We ran HSE06 on a defect pair of a lattice vacancy and a Li interstitial defect in c-elemental silicon (charge +1, spin 1, about Cs symmetry, nucleus: Si with 4 Si at 2.36 to 2.38 Å, 6.86 Å from the atom with the most spin) and found that its net spin within the atom's Voronoi cell is 0.035 electrons, its s-orbital spin population in the atom's PAW sphere is 0.002 electrons, its site-projected net spin of p character (PAW sphere) is 0.014 electrons and its d-projected spin magnetization within the atom's PAW sphere is 0.001 electrons.